Computed values

Within r2SCAN+rVV10, arsenic-site iridium (Ir_{As}) in alpha-diarsenic tritelluride (space group No. 12) (on the 4i site with 6 Te neighbours at a mean 2.87 Å) is found to have a Bader charge of the Ir atom in charge state 0 of -0.30 e.